| compound | symmetry | case | theory | a-axis length [angstrom] | length of lattice vector c [angstrom] | density [g/cm³] | average nearest-neighbor distance [angstrom] | shortest In nearest-neighbour distance [angstrom] | largest In–ligand distance in the first coordination shell [angstrom] |
|---|---|---|---|---|---|---|---|---|---|
| In4As2PSb | I-4 | +1% biaxial strain in the (001) plane | r2SCAN meta-GGA | 6.232 | 12.19 | 5.344 | 2.640 | 2.598 | 2.800 |